Computed values

According to r2SCAN, the (001) surface of Ra2GeO4 (space group I4/mmm) (6.7 Å film) has a surface energy γ of 0.3 J/m2. According to PBEsol, the (100) facet of NpAu2Si2 (space group #139) (t_film = 8.3 Å) has a surface energy γ of 1.4 J/m2. As measured, TiO2 (rutile, P42/mnm) has a mean surface energy of 2.2 J/m² (calorimetry). According to SCAN, the (110) surface of rutile TiO2 (space group P42/mnm) (13.0 Å film) (remark: doubtful: it includes the strain energy of another functional's geometry) has a surface energy γ of 0.7 J/m2. At the PBEsol level, the (010) surface of In2Ga2N3As (space group Cm) (8.5 Å film) shows a surface energy γ of 0.6 J/m2. At the r2SCAN level, the (10-10) facet of AsTe2 (space group #164) (t_film = 14.3 Å) shows a surface energy γ of 0.1 J/m2. According to MEAM (force field), the (100) facet of Ag2Cu3 (space group #123) (t_film = 9.7 Å) has a surface energy γ of 1.2 J/m2. At the HSE06 level, the (001) surface of Ca4YSe5 (space group I4/mmm) (14.6 Å film) (remark: doubtful: it includes the strain energy of another functional's geometry) shows a surface energy γ of 0.4 J/m2. At the PBEsol level, the (010) facet of K2Ag2GeSe4 (space group #70) (t_film = 13.7 Å) shows a surface energy γ of 0.2 J/m2. At the PBEsol level, the (001) facet of monazite-type strontium selenate (t_film = 3.5 Å) shows a surface energy γ of 0.4 J/m2. At the HSE06 level, the (10-10) facet of SrRh2 (space group #194) (t_film = 9.3 Å) (remark: doubtful: it includes the strain energy of another functional's geometry) shows a surface energy γ of 1.0 J/m2. At the r2SCAN level, the (010) facet of Pb5SnS6 (space group #12) (t_film = 6.2 Å) shows a surface energy γ of 0.6 J/m2. At the HISS level, the (010) surface of NiSiSe (space group Pca21) (11.4 Å film) (remark: doubtful: it includes the strain energy of another functional's geometry) shows a surface energy γ of 0.6 J/m2.